First-principles data

At the r2SCAN level, Fe6Ga2Al (space group C2/m) shows a volume of 12.5 Å³/atom.